Simulation summary

| formula | space group | system | theory | remark | CBM depth below vacuum [eV] | measured |
|---|---|---|---|---|---|---|
| SSeW | P-3m1 | nanosheet, 2-layer slab | r2SCAN+rVV10 | doubtful | 3.40 | - |
| HfO2 | - | (001)-oriented film, roughly 8 Å in thickness, outermost Hf sites occupied by W | PBEsol | - | 3.59 | - |
| Al2CS(11-20) slab | P3m1 | 6.9 Å thin film | LDA | - | 3.68 | - |
| GeTe(100) slab | Pnma | 6.0 Å thin film | PBE | - | 3.35 | GeTe (R3m): electron affinity 4.2 eV (2e+20 carriers per cm³, from Al-Al2O3-GeTe junction, tunnelling) |
| tetragonal GeS2(110) slab | I-42d | 7.9 Å thin film | PBEsol+D3(BJ) | - | 4.42 | - |
| Cd2SeTe2Zn(010) slab | Imm2 | 4.4 Å thin film | r2SCAN | - | 3.58 | - |
| ilmenite-type LiNbO3(0001) slab | R-3 | 18.9 Å thin film | B3LYP+D3(BJ)-ATM | - | 2.15 | LiNbO3 (R3c): electron affinity 1.5 eV |
| Al3As2P(11-20) slab | P3m1 | 9.9 Å thin film | PBE+D3 | - | 4.61 | - |
| AlCl3 | C2/m | sheet, 2 layers | optB88-vdW | - | 2.85 | - |
| ordered In0.5Ga0.5Se | P6_3mc | nanosheet, 2-layer slab | LDA | doubtful | 4.84 | - |
| O3Pb2(010) slab | P2_1/c | 11.5 Å thin film | LDA | - | 4.48 | - |
| AlAsGa2P2(11-20) slab | P3m1 | 7.9 Å thin film | PBE | - | 4.10 | - |
| FLuO(0001) slab | R-3m | 18.6 Å thin film | r2SCAN | - | 1.65 | - |
| AlBN2(11-20) slab | P3m1 | 8.6 Å thin film | PBEsol+D3(BJ) | - | 2.40 | - |
| ordered Hf0.5Zr0.5O2(001) slab | P2_1/c | 8.1 Å thin film | PBEsol | - | 3.15 | - |
| HScTe3Zn2(11-20) slab | P-6m2 | 7.8 Å thin film | PBEsol | - | 4.55 | - |
| β-GaInO3(100) slab | - | 19.1 Å thin film | PBEsol | - | 4.99 | - |
| wurtzite AlN(10-10) slab | - | 10.9 Å thin film | PBE | - | 3.01 | AlN (wurtzite, P63mc): electron affinity 1.9 eV (298 K) |
| Cu3In2O6Sc(010) slab | C2/m | 14.8 Å thin film | r2SCAN+rVV10 | - | 3.49 | - |
| CdS2SeZn2(100) slab | Imm2 | 8.0 Å thin film | PBE+D4 | - | 4.01 | - |
| SSeSn(110) slab | Imma | 5.3 Å thin film | PBEsol | - | 4.70 | - |
| BiLi3(0001) slab | P6_3/mmc | 8.5 Å thin film | HSE06 | - | 1.95 | - |
| GeSnO4 | P21/c | (001) surface, 5.1 Å film | r2SCAN | - | 6.02 | - |
| S2Se2TeZn5(11-20) slab | R3m | 8.1 Å thin film | PBE | - | 3.72 | - |